First-principles data

We ran HSE06-D3//r2SCAN+rVV10 on MoO2Cl2 adsorbed on bare monoclinic ZrO2(001) (coverage 0.93 per nm², intact) (remark: not checked against measurements; partly dissociated, with a bond stretched by over 18%; the surface is metastable, as it has a lower form; at best metastable, as a reacted form is lower in r2SCAN+rVV10; a bond of the surface opens) and found that its adsorption energy (negative if bound) is -3.61 eV.